Calculated properties

K3P6N11 (space group P4132), Ag-on-K substitution (AgK), Wyckoff position 4a at (0.38, 0.38, 0.38), chemical potentials set by the host's decomposition phases; r²SCAN with HSE06 band edges; defect formation energy at the valence band maximum (q = +1): 2.03 eV; defect formation energy at the valence band maximum (q = 0): 2.53 eV; defect formation energy at the valence band maximum (q = -1): 6.24 eV; defect formation energy at the valence band maximum (q = -2): 10.81 eV
MgSr2BaSi2O8 (space group P-3m1), Sr-site vacancy (VSr), at the allowed chemical potentials that minimize its formation energy; r²SCAN with HSE06 band edges (remark: further charges may be stable); defect formation energy at the valence band maximum (q = -1): 4.23 eV; defect formation energy at the valence band maximum (q = -2): 5.91 eV
TiCu2Rb2S4 (space group P42/mcm), Mg-on-Cu substitution (MgCu), at the allowed chemical potentials that minimize its formation energy; r²SCAN with HSE06 band edges (remark: further charges may be stable); defect formation energy at the valence band maximum (q = +1): -0.54 eV; defect formation energy at the valence band maximum (q = 0): 1.11 eV; defect formation energy at the valence band maximum (q = -1): 3.94 eV
Al4TiO8 (space group C2/m), N on O's site, site 4i at 0.44 0 0.08, in the growth that favours it most; r²SCAN with HSE06 band edges (remark: further charges may be stable); defect formation energy at the valence band maximum (q = 0): 2.45 eV; defect formation energy at the valence band maximum (q = -1): 4.50 eV